Computed values

| Compound | Space group | System | Functional | Remark | Result |
|---|---|---|---|---|---|
| HfZrO4 | Pc | (Mg_Hf + Y_Hf) complex, polar orthorhombic phase, Hf and Zr in alternate (001) planes, charge 0, spin 1/2, about C1 symmetry, nucleus: Hf with 8 O at 2.04 to 2.63 Å, 2.63 Å from the atom with the most spin | r²SCAN on HSE06 geometries | a lower, rearranged state exists | ∫(ρ↑ − ρ↓) dV over the atom's Voronoi cell -0.008 electrons |
| bcc Mo Σ5 (001) twist grain boundary containing S | - | Mo substitutional site, 0.4 Å off the boundary plane, 1 solute/0.99 nm² | r²SCAN | this method missed its lab check | solute segregation energy, referenced to a substitutional site in bulk Mo (negative values favour segregation) -2.13 eV |
| gaseous SiH2(NMe3) | - | name: dihydrido(trimethylamine)silicon | G0W0@ωB97X-D3(BJ)//ωB97X-D3(BJ) | not checked against measurements | binding energy of the occupied level numbered 10 from the HOMO, degenerate sets counted once 21.0 eV; binding energy of the occupied level numbered 11 from the HOMO, degenerate sets counted once 23.9 eV; binding energy of the occupied level numbered 12 from the HOMO, degenerate sets counted once 30.0 eV |
| reaction HF* → F* + H* on Al/Ir-terminated IrAl(110) precovered with 11.7 F per nm² | - | in-plane cell area 1.02 nm² | RPBE//rev-vdW-DF2 | the surface itself rearranges; the layer rearranges into a lower form than its reference; the layer has a lower arrangement that the search missed; counts from the reactant's rearranged layer; the top may be too high, as its layer is in a higher form than the reactant's; may include a further rebuilding of the surface | E_a from the adsorbed reactant 0.71 eV |
| luzonite-type Ga3AlAs4 | - | Au_i, ordered phase of the alloy | r²SCAN with HSE06 band edges | a lower state may be missing; such peaks were too low in GaN | PL peak position for radiative hole capture by the -1 charge state 0.71 eV |
| non-crystalline In-Zn oxide of metal composition In:Zn = 1:5 | - | O atom (bonded to 1 In and 3 Zn; 3.86 Å from the defect) at an O vacancy holding one H (charge +1; as H on metal; the missing O was bonded to 2 In and 2 Zn; nearest metals Zn at 2.0 Å, In at 2.2 Å, Zn at 2.3 Å, In at 2.4 Å and In at 2.8 Å) | r²SCAN | such values missed their lab check; a learned potential made the glass; the sign means little, as η is near 1 | oxygen-17 quadrupolar coupling C_Q 3.05 MHz; quadrupolar asymmetry parameter η_Q 0.90 |
| reaction HI* → H* + I* on Rh(111) precovered with 1.9 (MeCp) per nm² | - | in-plane cell area 1.57 nm² | rev-vdW-DF2 | this method missed its lab check on clean surfaces' barriers; the saddle is mainly another motion than the bond's breaking | E_a of the reverse step, with the products adsorbed apart as the reference 2.07 eV |
| a Si dangling bond (backed by two Si and one O) with added F near the interface of HfO2/SiO2 on Si(001) (model 2) | - | 0.6 Å into the Si from interface 1, the upper (001) face of Si against SiO2 | r²SCAN | one site in one model; shallow levels aren't counted; a lower structure may be missing | stable defect charge state q from VBM to CBM of Si 0.00 e |
| extra oxygen atom in an interstitial position near the Al2O3/SiC(0001) boundary (4H polytype) | - | C-face (000-1) 4H-SiC/a-Al2O3 interface 2, 5.2 Å on the Al2O3 side, bonded to 2 Al in the 0 state and to 3 Al in the -2 state | HISS | one site in one model; the defect moves or rebonds away from this site; its depth differs with its charge; the same calculation in HSE06 missed its lab check | thermodynamic charge-state transition energy (0/-2) measured from the valence band top of 4H-SiC 0.52 eV |
| (111) CdF2 | - | reaction Cd* + 2 F* + C2H6(g) → Cd vacancy + CdF(C2H5)(g) + HF(g) at a top Cd atom (originally bonded to 7 F), surface area of 1.50 nm² per cell | HSE06-D3(BJ)//r²SCAN+rVV10 | r2SCAN+rVV10 missed its lab check on which materials etch | overall reaction energy per removed atom 4.66 eV |
| H loss from Si3H8* to give SiH3SiH2SiH2* and H* on the Si-terminated (10-12) facet of TaSi2 already carrying 9.2 Cl adatoms per nm² | - | in-plane cell area 1.53 nm² | rev-vdW-DF2 | this method missed its lab check on clean surfaces' barriers; the surface itself rearranges; an adsorbed state may be short-lived; it may split as it lands; the layer has a lower arrangement that the search missed; the layer rearranges into a higher form than its reference, and a lower one may exist; may include a further rebuilding of the surface; the layer is metastable; getting through the layer probably has a higher barrier | E_a from the adsorbed reactant 0.93 eV |
| H/Si(100)-(2×1) with H-Si-Si-H dimers | - | etch step (*Si)2(*SiH)Si• + PF5(g) → (*Si)2(*SiH)SiF + PF4(g) (the dangling bond taking F from PF5), simulation cell of 1.18 nm² | RPBE//r²SCAN+rVV10 | r2SCAN+rVV10 missed its lab check on barriers; other bonds change too; semilocal DFT tends to lower or remove radicals' barriers | E(TS) − E(adsorbed reactants) 0.39 eV; E_TS (relative to separated reactants) 0.62 eV; energy barrier for the back reaction from the adsorbed product complex 0.60 eV; overall energy barrier (largest increase from any state to a subsequent one, including desorption) 0.62 eV |
| ZnO | - | (S_O + V_Zn) complex, charge +1, spin 1/2, about C1 symmetry, nucleus: Zn with 3 O at 1.92 to 1.93 Å and 1 S at 2.69 Å, 2.69 Å from the atom with the most spin | r²SCAN on HSE06 geometries | - | ⁶⁷Zn quadrupolar coupling constant C_Q 44.1 MHz; ∫(ρ↑ − ρ↓) dV over the atom's Voronoi cell 0.059 electrons |
| gaseous Mo(iPrCp) | - | name: (isopropylcyclopentadienyl)molybdenum | binary-encounter-Bethe (BEB) theory on G0W0 levels//ωB97X-D3(BJ) | not checked against measurements | k_ion (Maxwellian electrons, k_BT = 2 eV) 2.9e-15 m³/s; k_ion (Maxwellian electrons, k_BT = 3 eV) 1.4e-14 m³/s; k_ion (Maxwellian electrons, k_BT = 5 eV) 6.1e-14 m³/s; k_ion (Maxwellian electrons, k_BT = 10 eV) 2.4e-13 m³/s |
| Ge(111), with one F on each top Ge atom | - | etch step (*Ge)3GeF + HCl(g) → (*Ge)2GeClF + *GeH (HCl breaking the Ge-Ge back bond), 1.25 nm² cell | r²SCAN+rVV10 | this method missed its lab check on barriers | forward activation barrier starting from the adsorbed reactant 1.50 eV; E_TS relative to the separated reactants 1.33 eV; reverse activation barrier, E_a,rev 1.13 eV; overall energy barrier (largest energy rise from any state to any later state) 1.50 eV |
| Si3Ge (P-4m2) with Bi on 3.12% of the Ge sites (3.8×10²⁰ cm⁻³) | - | ordered alloy, periodic array of neutral dopants, at the undoped r2SCAN lattice, no spin-orbit coupling | r²SCAN | not checked against measurements; the sampled k-points may miss some valleys | Fermi energy measured from the bottom of the conduction band in the dopant-free host with as many added electrons and a uniform neutralizing background 0.298 eV |
| Ru | P63/mmc | S–vacancy complex, S neighboring 9 Ru, incl. vacancy formation, μ_S from S2(g) | r²SCAN+rVV10 on rescaled r²SCAN geometries | not checked against measurements | solution energy E_sol excluding zero-point energy 1.12 eV; impurity solution energy after r2SCAN zero-point correction 1.13 eV |
| the aqueous cleavage of the Si-O bond of Si(OH)2-O in the ring Si(OH)2O(SiH2O)3 (a cluster model of SiO2) by HF2⁻ with NH4⁺ | - | 3 further explicit waters, etchant at 1 mol/L, its parts already together, an alternative to the lowest path found, associative path | ωB97M-V/SMD//B3LYP-D4 | this method missed its lab check | Gibbs free energy barrier at 25 °C (largest rise from the reactants or any preceding minimum) 51.6 kJ/mol |
| non-crystalline In-Ga oxide of metal composition In:Ga = 1:1 | - | nearest metal to an H on metal at an O vacancy holding two H (charge +2) | HSE06 on r²SCAN geometries | such values missed their lab check; a learned potential made the glass; some sites aren't minima in HSE06 | magnitude of the ⁷¹Ga quadrupole coupling constant C_Q, averaged over 7 sites where the metal is Ga 19.5 MHz; minimum absolute ⁷¹Ga quadrupolar coupling constant C_Q among 7 sites where that atom is Ga 10.0 MHz; maximum absolute ⁷¹Ga quadrupolar coupling constant C_Q among 7 sites where that atom is Ga 26.6 MHz; 1σ width of the distribution of ⁷¹Ga quadrupolar coupling magnitudes C_Q over 7 sites where that atom is gallium 6.5 MHz |
| breaking of the Si-N bond by F⁻(aq) in silicon nitride modeled as the cluster Si(NH2)2(OH)-NH2 | - | 3 added explicit waters, c(etchant) = 1 mol/L, along the associative path | DLPNO-CCSD(T)/CBS//B3LYP-D4 plus ωB97M-V/SMD solvation | this method missed its lab check; in ωB97M-V/SMD it lies below a neighboring minimum, so is no barrier from that side | TS3 free energy referenced to the free reactants (H transfer, 25 °C) 35.1 kJ/mol; G_rel of the 4th TS (Si–N bond-breaking step, 25 °C, separated reactants as reference) 32.3 kJ/mol |
| 4H-SiC | - | (As_Si + Si_C) complex, 4H polytype, charge 0, spin 1/2, on the hexagonal site of C and the quasi-cubic site of Si, about Cs symmetry, nucleus: C with 3 Si at 1.87 to 1.88 Å and 1 As at 1.97 Å, 1.97 Å from the atom with the most spin, mean of 2 alike | PBEsol on HSE06 geometries | this charge is never the stable one | A_iso(¹³C) 56.7 MHz; anisotropic ¹³C HFC A_aniso (A∥ = A_iso + 2A_aniso) 7.65 MHz; ∫(ρ↑ − ρ↓) dV over the atom's Voronoi cell 0.092 electrons |
| gas-phase dissociative ionization e⁻ + SnCl3(hfac) → SnCl2(hfac) + Cl⁺ + 2 e⁻ | - | hfac: hexafluoroacetylacetonato | r²SCAN-D4//ωB97X-D3(BJ) | not checked against measurements | thermochemical onset at 0 K 16.36 eV |
| the reaction CHNC(CH3)NCH* → CHNC(CH3)NC* + H* on Al/Ru-terminated RuAl(110) | - | - | harmonic transition-state theory on r²SCAN+rVV10//rev-vdW-DF2 | the same calculation in rev-vdW-DF2 missed its lab check on barriers; the slab's lower magnetic state isn't used | log10 k_f(200 °C) in s⁻¹ 10.5; log10 k_f(300 °C) in s⁻¹ 11.0; log10 k_f(400 °C) in s⁻¹ 11.4; log10 of the backward rate constant in site⁻¹ s⁻¹ at 300 °C and unit coverages 3.7 |
| monoclinic Ga2O3 | - | Ag_Ga, charge +1, spin 1/2, on the Ga site with 6 O at a mean 2.00 Å, about C1 symmetry, nucleus: O with 3 Ga at 1.87 to 2.04 Å and 1 Ag at 2.22 Å, 4.36 Å from the atom with the most spin | HSE | - | smallest-magnitude principal value of the ¹⁷O hyperfine tensor -21.1 MHz; intermediate-magnitude principal value of the ¹⁷O hyperfine tensor -21.2 MHz; principal component of A(¹⁷O) with the largest absolute value -108 MHz; core-polarization contribution to the ¹⁷O isotropic hyperfine coupling constant 24.6 MHz |
| ferroelectric Pca2_1 Hf0.5Zr0.5O2(111) film sandwiched between Ru(0001) electrodes under short-circuit conditions | - | 6 cation planes thick, ordered alloy, hcp Ru strained to fit the film, abrupt single-domain model, polarization counted from cubic fluorite, with Zn in place of all the outermost cations and 1 O removed for each outermost cation at its top interface, polarized toward the top interface, at the interface that the polarization points away from | r²SCAN+rVV10 | not checked against measurements | Zr(film)–Ru(electrode) contacts per unit interface area 15.5 per nm²; shortest contact distance between film Zr and electrode Ru atoms 3.00 angstrom; mean separation of film Zr and electrode Ru atoms in contact across the interface 3.40 angstrom |
| the reaction Ti(N(CH3)2)2Cl2* → Ti(CH3NCH2)(N(CH3)2)Cl2* + H* on Al-terminated Al3Ti(110) precovered with 17.1 H per nm² | - | 1.4 nm² cell | rev-vdW-DF2 | the barrier may be far too high, as the path may not begin at the reactant's lowest pose; the layer rearranges into a higher form than its reference, and a lower one may exist; the search may have missed a lower arrangement of the layer; the barrier may be too low, as DFT didn't follow the whole path | C-H bond length in the transition state (breaking bond) 1.81 angstrom; TS imaginary mode frequency with a frozen slab (absolute value) 391 cm^-1; net Bader charge on the adsorbate in the activated complex -1.38 e; E_ZPE(TS) − E_ZPE(IS) -0.15 eV |
| ZrO2(-111) (monoclinic, clean surface) | - | surface O atom (bonded to 2 Zr, and to Co of the adsorbate; level with the adsorbate-free surface's top heavy atom) beside reacted dicobalt hexacarbonyl tert-butylacetylene (rearranged), coverage = 0.75/nm2 | r²SCAN on r²SCAN+rVV10 geometries | other products may be lower | initial-state Bader charge of O (no core hole) -1.22 e; atoms-in-molecules (AIM) charge on O with the core vacancy present and its charge counted -0.78 e |
| CH3CHCHC(CH3)O* → CH3CCHC(CH3)O* + H*, Al/Cu-terminated θ-CuAl2(101) | - | - | harmonic transition-state theory on r²SCAN+rVV10//rev-vdW-DF2 | the same calculation in rev-vdW-DF2 missed its lab check on barriers; the surface itself rearranges | log10 of the backward rate constant in site⁻¹ s⁻¹ at 300 °C and unit coverages 6.1 |
| amorphous Ga-Zn oxide (Ga:Zn = 5:1) | - | O atom (bonded to 3 Ga; 3.00 Å from the defect) at an O vacancy (charge +2; the missing O was bonded to 3 Ga; nearest metals Ga at 1.5 Å, Ga at 2.0 Å, Ga at 2.8 Å, Ga at 3.0 Å and Ga at 3.4 Å) | r²SCAN | not checked against measurements; a learned potential made the glass; without the cell's charged background, about 0.2 eV higher per unit of positive charge; with the core hole its sign may differ | initial-state O 1s core-level binding energy shift relative to the O average in the defect-free film -0.33 eV; O 1s binding energy shift in the initial-state approximation, relative to the same atom without the defect -0.28 eV |
| NiSi | Pnma | O at a vacancy trap on the Ni sublattice, O neighboring 3 Si, incl. Ni vacancy formation, μ_O from H2O with H2 as product, μ_Ni from pure Ni | PBEsol on rescaled r²SCAN geometries | not checked against measurements | solution energy E_sol excluding zero-point energy 2.65 eV; impurity solution energy after r2SCAN zero-point correction 2.44 eV |
| transition state for the gas-phase abstraction reaction Zn(C2H5)2 + CH3 → Zn(C2H4)(C2H5) + CH4 | - | along the doublet reaction coordinate | ωB97X-D3(BJ) | - | imaginary frequency magnitude 1648 cm^-1; net charge of the first reactant fragment from Hirshfeld population analysis 0.04 e; N_α − N_β on the first reactant fragment 0.47 |
| (01-12) FeF3 at the fivefold site | - | reaction Fe* + 3 F* + 3 Al(CH3)3(g) → Fe vacancy + Fe(CH3)3(g) + 3 AlF(CH3)2(g) at a top Fe atom (originally bonded to 5 F), surface area of 1.33 nm² per cell | rev-vdW-DF2//r²SCAN+rVV10 | r2SCAN+rVV10 missed its lab check on which materials etch | overall reaction energy per removed atom 1.68 eV |